Formula & Space group & Case & Functional & Remark & Result \\
\hline
gaseous Nb(CH3O)4(HCOO) & - & - & ωB97X-D3(BJ) & - & μ$_{tot}$ 0.61 D \\
α-cristobalite SiO$_{2}$(101) with a single-silanol density of 4.9 nm⁻² & - & band of the umbrella of CH3 bonded to O (3 modes per cell) at the reacting site before the step O-Hf(OMe)3* + H2S → O-Hf(OMe)2(SH)* + MeOH (earlier: Hf(OMe)4 monomer binds at O-H and loses OMe as MeOH), cell area 1.6 nm² & rev-vdW-DF2 & such values missed their lab check in r2SCAN+rVV10 & intensity-weighted mean harmonic frequency 1427 1/cm \\
NbC & Fm-3m & vacancy-assisted Os migration, Nb-substitutional, in a pair with V_Nb, rich limits at Δμ$_{i}$ = 0 or zero vacancy formation energy, whichever is reached first, without other compounds & DFT (r2SCAN) & this method missed its lab check; diffusion in real samples may be far faster & diffusion activation energy at the equilibrium vacancy concentration under Nb-rich conditions 7.03 eV; diffusion activation energy at the equilibrium vacancy concentration under C-rich conditions 6.97 eV \\
amorphous oxide of In and Zn in the atomic ratio 1:2 & - & O atom (neighbours Zn at 1.93 Å (which has 4 O), Zn at 1.93 Å (4 O), Zn at 1.94 Å (4 O), In at 2.22 Å (6 O)), pristine, quenched model 3, 1 eV broadening, energies calibrated against the measured ZnO peak & LAK with a full core hole on r2SCAN geometries & such values missed their lab check; a learned potential made the glass & O K-edge absorption onset at a cross section of 0.25 Mb 532.05 eV; E$_{centroid}$ (O K-edge XAS, 528–548 eV) 538.80 eV; O K-edge XANES peak energy (peak 1 of 5) 534.1 eV; O K-edge XAS peak position (peak 2 of 5) 535.7 eV; hν at O K-edge XAS peak 3 of 5 537.6 eV; O K-edge XAS peak position (4th of 5 peaks) 539.2 eV \\
monoclinic (P21/c) HfO2 with Sc on 6.25% of the cation sites and H on 3.12% of the anion sites & - & stress-free, one quasi-random Hf30Sc2O62H2 cell & r2SCAN+rVV10 & - & effective CN of H 2.9; mean bond distance of H to its bonded neighbours 2.125 angstrom \\
the intermediate in the aqueous oxidation of the Si-Si bond of SiHF-Si on an edge of a ten-atom cage cut from silicon and capped with H, as on a (100) face (a cluster model of silicon) by peracetic acid with HF & - & 3 further explicit waters, etchant at 1 mol/L, its parts already together, multistep oxidation; at this point: adduct & ωB97M-V/SMD//B3LYP-D4 & - & Si-Si Wiberg bond order (bond to the leaving group) 0.90; IAO partial charge of the central Si 0.77 e; partial charge on the leaving silicon from intrinsic atomic orbital analysis -0.01 e; Wiberg bond index of the newly formed Si–O bond 0.43 \\
amorphous multicomponent oxide with In, Ga and Zn cations in a mole ratio of 5:1:6 & - & O atom (bonded to 1 In, 1 Ga and 2 Zn; 3.75 Å from the defect) at interstitial H (charge -1; as a hydroxyl; nearest metals Zn at 2.3 Å, Zn at 2.4 Å, Zn at 2.5 Å, In at 2.5 Å and Zn at 2.8 Å) & DFT (r2SCAN) & such values missed their lab check; a learned potential made the glass; it may ionize in a larger cell; metals trap two of the electrons, and in HSE06 such forms are almost never as stable as charge +1 & ¹⁷O quadrupolar coupling constant C_Q -1.62 MHz; η$_{Q}$ 0.83 \\
amorphous oxide of In and Ga in the atomic ratio 1:2 & - & O atom (bonded to 2 In and 1 Ga; 2.91 Å from the defect) at an O vacancy (charge 0; the missing O was bonded to 3 Ga; nearest metals Ga at 1.5 Å, In at 2.2 Å, Ga at 2.8 Å, Ga at 2.9 Å and Ga at 3.4 Å) & DFT (r2SCAN) & such values missed their lab check; a learned potential made the glass & ¹⁷O quadrupolar coupling constant C_Q -3.73 MHz; η$_{Q}$ 0.57 \\
4H-SiC & P6$_{3}$mc & substitutional Be on the Si site adjacent to substitutional vanadium on the Si site, 4H polytype, charge -2, spin 1/2, on the hexagonal site of Si and the quasi-cubic site of Si, about Cs symmetry, nucleus: C with 3 Si at 1.86 to 1.87 Å and 1 V at 2.09 Å, 2.09 Å from the atom with the most spin & hybrid DFT (HSE06) & - & principal ¹³C hyperfine coupling constant of smallest magnitude -18.8 MHz; intermediate-magnitude principal value of the ¹³C hyperfine tensor -20.3 MHz; A(¹³C) principal value (largest in magnitude) -22.2 MHz; core-polarization correction to the ¹³C Fermi-contact hyperfine coupling 1.93 MHz \\
Al(CH$_{2}$CHCH$_{2}$)(CH$_{3}$)$_{2}$(ads) → Al(CH$_{2}$CHCH$_{2}$)(CH$_{3}$)(ads) + CH$_{3}$(ads) on Ni$_{2}$Al$_{3}$(10-11) with Al termination & - & - & harmonic transition-state theory on rev-vdW-DF2 & this method missed its lab check on barriers & log10 of the rate constant of the forward reaction in s⁻¹ at 200 °C 8.6; log10 of the rate constant of the forward reaction in s⁻¹ at 300 °C 9.2; log10 of the rate constant of the forward reaction in s⁻¹ at 400 °C 9.7; base-10 logarithm of the per-site reverse rate constant in s⁻¹ at 300 °C and unit coverages 5.8; base-10 logarithm of the reactive sticking coefficient at 300 °C 0.0 \\
Ge & - & P–Si defect pair (P$_{Ge}$–Si$_{Ge}$), at the measured lattice, charge +1, C3v symmetry, local vibrational mode: the highest of 3, shared by the defect's Si and P & DFT (r2SCAN) & - & harmonic vibrational wavenumber 394 1/cm; vibrational wavenumber in the harmonic approximation using a cell with 64 sites and a single k point 389 1/cm; harmonic vibrational frequency with silicon-30 substituted for the defect's silicon-28 atom 387 1/cm \\
the aqueous oxidation of the Si-Ge bond of SiH3-GeH3 (a cluster model of SiGe) by H2SO5 & - & 3 further explicit waters, etchant at 1 mol/L, its parts already together, one-step oxidation & PBE0-D3(BJ)/SMD//B3LYP-D4 & this method missed its lab check & G(reactant complex) − G(separated reactants) at 25 °C 27.9 kJ/mol; Gibbs free energy of activation from the separated reactants, Si–O and Ge–O forming, Si–Ge and O–O breaking, 2 H transferred, T = 25 °C 117.3 kJ/mol; ΔG of the product complex vs. separated reactants (25 °C) -406.4 kJ/mol \\